Computed values

Q: What does r2SCAN+rVV10 give for the reaction La-O + HBr → La-Br + H-O of one molecule with one La-O bond in amorphous La2Si2O7 (at one 2.64 Å bond picked as typical, with the attacked La bonded to 8 O, and the leaving O to 1 Si and 3 La at angles of 94°, 98° and 113° to the bond, in the product) (remark: a learned potential made the glass; other bonds change too; the molecule falls apart with no barrier; the attacked bond doesn't fully break)?
A: The d(La–O) between the attacked and leaving atoms is 2.74 Å, the r(La_attacked–Br_molecule) is 2.90 Å, the distance of the transferred hydrogen atom from the molecule's bromine atom is 3.92 Å and the distance between the leaving O and the transferred H is 1.05 Å.